Compound  Space group  Case  Method  DOS near E_F (about ±0.2 eV) [states/eV per atom]
Zn3Pt  Pmmn  (100) facet, 8.7 Å thick layer  DFT-PBEsol  0.331
Ti2MoNi  P4/mmm  (110) surface, 6.6 Å film  DFT-r2SCAN  1.104
BaPdGe3  I4mm  (100) surface, 6.8 Å film  optB88-vdW  0.505
SrAu2AgZn2  P-3m1  (10-10) surface, 7.7 Å film  optB88-vdW  0.307